Ga2PbBr6 (gallium lead bromide) in R3 / r2SCAN+D3(BJ) / minimum optical phonon frequency ω_min at the Γ point (imaginary modes negative) 28.52 1/cm
BaTiN2 in P4/nmm / SevenNet-0 (machine-learned potential) / minimum optical phonon frequency ω_min at the Γ point (imaginary modes negative) 69.35 1/cm